1. Heusler Co₂ZnGe: DFT (r2SCAN) ΔEf -0.03 eV/atom
2. CaLa₈Hf₁₅Ir₁₆ (space group P4̄m2): DFT (r2SCAN) bulk modulus B 131 GPa